- amorphous SiO2 functionalized with Si-CH3 at 4.1 groups per nm², etch step (*O)2Si(CH3)2 + HF(g) + NH3(g) → (*O)SiF(CH3)2 + *OH + NH3(g) (HF breaking the Si-O back bond, with NH3 as the proton's relay), Si center, neighbors before reaction O (1.64 Å), O (1.65 Å), C (1.84 Å) and C (1.85 Å), scission of the 1.64 Å bond, 1.45 nm² cell: r2SCAN+rVV10 (remark: may include the release of crowding strain; one patch of a glass that a learned potential made; one site of one small amorphous model) d(Si–F) of the new bond in the product 1.62 Å, d(O–H) of the new bond in the product 0.97 Å